Within hybrid DFT (HSE06), K2MnS2 (Ibam) is found to have an electronic dielectric constant of 3.53, a real part of the refractive index of 1.88, an optical anisotropy Δn of 0.158, a reflectivity below the band gap of 0.093 and an electronic contribution to the polarizability of 14.3 Å³ per formula unit.
The Ti 2p level in Ti2Rh (I4/mmm) (reference: titanium, in space group 194) was studied in DFT (r2SCAN), where its E_B referred to the Fermi level equals 453.80 eV, its core-level shift equals 0.00 eV, its initial-state CLS equals -0.13 eV and its final-state part of the XPS binding energy shift equals 0.13 eV.
Within DFT (r2SCAN), EuCoOS (P6_3mc) is found to have a Eu-projected ⟨ω_ph⟩ of 107 1/cm, a Co-projected ⟨ω_ph⟩ of 178 1/cm, an O-projected ⟨ω_ph⟩ of 384 1/cm and a S-projected ⟨ω_ph⟩ of 248 1/cm.
Within r2SCAN+rVV10, NiMnFeS3 (P2_1/m) is found to have a vibrational Helmholtz free energy at 50 K of 39 meV/atom, a vibrational Helmholtz free energy at 100 K of 36 meV/atom, a vibrational Helmholtz free energy at 200 K of 21 meV/atom, a vibrational Helmholtz free energy at 298 K of -5 meV/atom, a vibrational Helmholtz free energy at 600 K of -124 meV/atom and a vibrational Helmholtz free energy at 1000 K of -341 meV/atom.
Within DFT (r2SCAN), Mn5Ge2 (Ibam) (at a temperature of 300 K) is found to have a frequency ω at which the normalized cumulative κ_L reaches 50% of 68 1/cm and a frequency ω at which the normalized cumulative κ_L reaches 90% of 183 1/cm.
P-type transport in BaSn2O3 (C2/c) was studied in HSE06 + SOC, where its thermopower at room temperature for a doping level of 1e+18 cm⁻³ equals 544 μV K⁻¹, its thermopower at room temperature for a doping level of 1e+19 cm⁻³ equals 346 μV K⁻¹, its thermopower at room temperature for a doping level of 1e+20 cm⁻³ equals 154 μV K⁻¹ and its thermopower at room temperature for a doping level of 1e+21 cm⁻³ equals 33 μV K⁻¹.
Within DFT (r2SCAN), CrB-type ScSi (at a temperature of 300 K) is found to have a cubic anharmonic force as a percentage of the harmonic force at classical thermal displacements of 15, a percentage contribution of four-phonon processes to the scattering of heat-carrying phonons of 5 and a 100 × κ_C/(κ_P + κ_C) of 0.00.
P-type transport in beta-BaZrF6 was studied in HSE06 + SOC, where its thermopower at 900 K for a doping level of 1e+18 cm⁻³ equals 848 μV K⁻¹, its thermopower at 900 K for a doping level of 1e+19 cm⁻³ equals 650 μV K⁻¹, its thermopower at 900 K for a doping level of 1e+20 cm⁻³ equals 452 μV K⁻¹ and its thermopower at 900 K for a doping level of 1e+21 cm⁻³ equals 257 μV K⁻¹.